Computed values

Formula & Symmetry & Theory & Remark & Energy of formation [eV per atom] \\
\hline
CaAl$_{2}$S$_{4}$ & R$\bar{3}$m & vdW-DF3-opt2 & - & -1.49 \\
AlTiTa & P4/nmm & MACE-MPA-0 (machine-learned potential) & - & -0.15 \\
WReSSe$_{3}$ & Pmn2$_{1}$ & rev-vdW-DF2 & - & -0.43 \\
ReAlSn & I4mm & RPA@r²SCAN & doubtful: it includes the strain energy of another functional's geometry & -0.09 \\
YGa4AlN6 & P3m1 & RPA@r²SCAN & - & -0.83 \\
ZnPbPAs & R3m & AM05 & - & 0.05 \\
TiZr$_{2}$Si$_{2}$ & P4/mbm & PET-MAD-S 1.6 (machine-learned potential) & - & -0.92 \\
LiCdSBr & P3m1 & DFT-PBEsol & - & -1.10 \\
W$_{2}$CSi & Imm2 & DFT-PBEsol & - & 0.21 \\
WMoRhCu & Pmmm & DFT (LDA) & - & 0.09 \\
BaSiTe3 & P-1 & MS-PBEl & - & -0.79 \\
TiMo$_{3}$CN$_{3}$ & P3m1 & r²SCAN+SOC & - & -0.72 \\
MoNi$_{5}$ & Cmmm & r²SCAN-L & doubtful: it includes the strain energy of another functional's geometry & -0.02 \\
Ti4CuC2Sb & P-6m2 & BLYP & doubtful: it includes the strain energy of another functional's geometry & -0.55 \\
Cs2Cd3Zr2S8 & P-1 & MACE-MPA-0+D3(BJ) (machine-learned potential) & - & -1.13 \\
Ag$_{2}$SiS$_{3}$ & C2/c & AM05 & doubtful: it includes the strain energy of another functional's geometry & -0.25 \\
BaAu$_{2}$GaGe & I$\bar{4}$m2 & SevenNet-0 (machine-learned potential) & - & -0.57 \\
TiTa$_{3}$Nb$_{2}$C$_{3}$ & P3m1 & OFR2 & - & -0.66 \\
Ca$_{2}$PtO$_{4}$ & Cmmm & DFT-PBEsol & - & -2.11 \\
BaCdAl & I4/mmm & PET-OMAD-S (machine-learned potential) & - & -0.21 \\
In$_{2}$AlP$_{2}$Sb & P$\bar{3}$m1 & DFT-PBEsol & - & -0.10 \\
Ta$_{2}$Ru$_{3}$Al & Cmmm & OFR2 & - & -0.54 \\
ordered FeAl$_{1.5}$Ga$_{0.5}$ & C2 & DFT-r2SCAN & - & -0.12 \\
TaWCN & Pm & DFT-HSE06 & doubtful: it includes the strain energy of another functional's geometry & -0.66 \\
Rb$_{2}$SeCl$_{4}$Br$_{2}$ & I4/mmm & DFT-r2SCAN & - & -1.27 \\
V7Ge & Pm-3 & BEEF-vdW & - & -0.17 \\
Ga$_{2}$Al$_{2}$Bi$_{3}$Sb & C2 & PET-MAD-S 1.6 (machine-learned potential) & - & -0.07 \\
Bi$_{3}$S$_{3}$O$_{2}$ & I4/mmm & r²SCAN+D3(BJ) & - & -0.87 \\
Hf$_{2}$CuC & P6$_{3}$/mmc & DFT-HSE06 & doubtful: it includes the strain energy of another functional's geometry & -0.46 \\
MgSbS2Br & C2/m & DFT-HSE06 & - & -0.98 \\
Sr2ZnPbTe4 & P2/m & DFT (LDA) & doubtful: it includes the strain energy of another functional's geometry & -0.87 \\
ScAl4P5 & I-4 & DFT-r2SCAN & - & -0.79 \\